| Crystal | Symmetry | Case | Functional | Remark | Result |
|---|---|---|---|---|---|
| Sr2CaRhS6 | P2_1/c, no. 14 | - | r2SCAN | - | density 3.759 g/cm³; mean distance to the nearest neighbour 2.520 Å; lattice constant a 5.842 Å; lattice constant b 7.202 Å; lattice constant c 12.06 Å; β of the conventional cell 117.3 ° |
| Sr2NiO2Cl2 | I4/mmm, no. 139 | ferromagnetic order | r2SCAN | - | density of states within about 0.4 eV of the Fermi level 0.244 states/eV per atom; spin polarisation near the Fermi level -58.71 %; largest spin moment on one atom 1.034 μB |
| LaCuGa3 | I4mm, no. 107 | -1% [110] uniaxial strain | WC | - | density of states within about 0.2 eV of the Fermi level 0.304 states/eV per atom; energy relative to the unstrained cell 0.722 meV/atom; uniaxial stress, positive in tension -1.149 GPa |
| Na2PdS2 | Cmc21 | - | PET-OMat-S (machine-learned potential) | - | volume 20.5 Å³ per atom |
| ordered CuBS0.5Se1.5 | Pc, no. 7 | - | PBEsol | doubtful: it relaxed to a cell whose proportions differ from the given one's by over 8% | energy relative to the C2 order with 50% unlike pairs 3.686 meV/atom; hole mass (harmonic mean over directions) 0.371 m_e |
| Sc2AgLi | Cmcm, no. 63 | - | WC | - | density of states within about 0.2 eV of the Fermi level 1.109 states/eV per atom |
| FeWP2 | P-6m2, no. 187 | - | MACE-MPA-0 (machine-learned potential) | - | bulk modulus 243 GPa |
| VNbO5 | P4/nmm, no. 129 | +1.5% [100] uniaxial strain | optB88-vdW | doubtful | electron effective mass 1.47 electron masses |